Calculated properties

According to PBEsol, an isolated B adatom on Mo(110) (remark: not checked against measurements) has an adsorption energy relative to the free atom (negative = bound) of -6.585 eV.
According to r2SCAN, a vacancy–gallium defect pair (V_Si–Ga_Si) in zinc-blende Si0.5Ge0.5 (an ordered alloy, net spin 1 μB at charge 0 and 0 μB at charge -1) (remark: the same atoms are lower as another defect; the spin is unsure; may be a broken-symmetry spin state; such energies were too low in their lab check) has a vertical emission energy for radiative capture of an electron by the defect in charge state 0 of 0.58 eV, an E_opt (vertical), electron photoionization to the conduction band from charge -1 of 0.65 eV, a vertical luminescence energy for valence-band hole capture, initial defect charge -1 of 0.13 eV and a Franck-Condon photoionization energy for hole release from charge 0 of 0.19 eV.